Computed values

HF adsorbed on α-quartz SiO2(0001) with 9.7 geminal silanols per nm², coverage 0.70 per nm², intact by r²SCAN+rVV10 -> Q_Bader(adsorbate), net -0.03 e, vacuum level shift upon adsorption 0.20 eV
EtSH adsorbed on fluorinated monoclinic HfO2(001), with 7.6 bridging F per nm², coverage 0.95 per nm², intact by HSE06-D3//r²SCAN+rVV10 (remark: not checked against measurements; one of several forms of this termination; the surface is metastable, as it has a lower form) -> binding energy to the surface (negative if bound) -1.25 eV
diamond cubic silicon, Si-Sn pair (Si_i–Sn_Si), net magnetization 1 μB (q = +1), 0 μB (q = 0), metastable geometry for q = +1 by DD-r²SCAN (remark: one charge is never the lowest (negative U); it has rearranged away from the named sites; the pair isn't bound at some charges; such values missed their lab check) -> vertical emission energy for radiative capture of an electron by the defect in charge state +1 0.26 eV, Franck-Condon photoionization energy for electron release from charge 0 1.00 eV, classical (Franck-Condon) emission energy for radiative hole capture at charge 0 0.15 eV, vertical absorption energy for exciting a valence band electron to the defect at charge +1 0.89 eV
bare Ru(0001), RuO4 adsorbed on a full inhibitor layer of C6H6 (bound by C6H6 → C6H6*; 2.5 per nm²), less one molecule per cell,, 1.57 nm² cell by r²SCAN+rVV10 -> d_min(O_molecule–Ru_surface) 1.96 angstrom, height of the precursor Ru atom above the topmost heavy atom of the undisturbed layer 0.6 angstrom, total Bader charge of the adsorbed molecule -1.57 e